We ran r²SCAN on zinc-blende indium arsenide and found that its stiffness matrix element C66 is 38.2 GPa.